crystal; space group; case; functional; work function [eV]
GaZnIr2; No. 123; (110) facet, 6.4 Å thick; r2SCAN+SOC; 4.94
HfNiAs2; -; (100) surface slab, ~10 Å thick, indexed on the ordered crystal's axes, outermost As replaced by Bi; HSEsol; 4.05
Pd2Au4In3; -; (001) film, about 8 Å thick (on the ordered crystal's own axes), with Sn for the outermost In; r2SCAN meta-GGA; 4.62
Al3CuRu; No. 107; (110) facet, 6.6 Å thick; DFT-LDA; 4.62